According to r²SCAN, a C dangling bond (backed by three Si, a C adatom over a second-layer C) with added NH2 near the interface of SiO2 on the polar faces of 4H-SiC (depth 0.4 Å in a-SiO<sub>2</sub> from interface 1, on Si-face 4H-SiC (0001)) (remark: one site in one model; a lower structure may be missing; the passivant also bonds to other atoms; the defect moves or rebonds away from this site; its depth differs with its charge; the same calculation in HSE06 missed its lab check) has an ε(+1/0) − E<sub>VBM</sub>, 4H-SiC of 1.45 eV.
At the HSE06 level, an oxygen vacancy close to the interface between amorphous Al<sub>2</sub>O<sub>3</sub> and (-201) β-Ga<sub>2</sub>O<sub>3</sub> (site with 3 Ga nearest neighbours, 3.3 Å into β-Ga<sub>2</sub>O<sub>3</sub> from interface 1) (remark: one site in one model; a metastable level; this method missed its lab check) shows a (+2/+1) charge transition level above the VBM of β-Ga<sub>2</sub>O<sub>3</sub> of 3.26 eV, a transition level below conduction band of β-Ga2O3 (+2/+1) of 0.94 eV, an ε(+2/+1) − E<sub>VBM</sub>, a-Al<sub>2</sub>O<sub>3</sub> of 2.57 eV, a separation between the amorphous Al<sub>2</sub>O<sub>3</sub> conduction-band edge and the +2/+1 trap level, E<sub>C</sub> − E<sub>t</sub> of 2.87 eV, a (+1/0) charge transition level above the VBM of β-Ga<sub>2</sub>O<sub>3</sub> of 2.86 eV and a transition level below conduction band of β-Ga2O3 (+1/0) of 1.33 eV.
According to r²SCAN, an O atom (bonded to 3 Ga; 3.62 Å from the defect) at interstitial H (charge -1; as H on metal; nearest metals Ga at 1.6 Å, Ga at 2.3 Å, Ga at 2.4 Å, Ga at 2.9 Å and In at 3.2 Å) in a-InGaO (In:Ga = 1:5) (remark: not checked against measurements; a learned potential made the glass; usually not the lowest form at this charge; without the cell's charged background, about 0.2 eV higher per unit of positive charge; with the core hole its sign may differ) has an initial-state O 1s binding energy relative to the average for oxygen in the defect-free film of -0.01 eV and an initial-state O 1s core-level binding energy shift relative to the same atom in the defect-free structure of 0.17 eV.
At the LAK ΔSCF on r2SCAN geometries level, a Ga atom (neighbours O at 1.81, 1.84, 1.86 and 1.88 Å; nearest metal Zn at 2.95 Å) in InGaZnO<sub>4</sub> quenched into the amorphous state at 3 K ps⁻¹ (no defects, quench #6) (remark: not checked against measurements; a learned potential made the glass) shows a Ga 2p binding energy relative to the average for gallium in the defect-free film of 0.07 eV.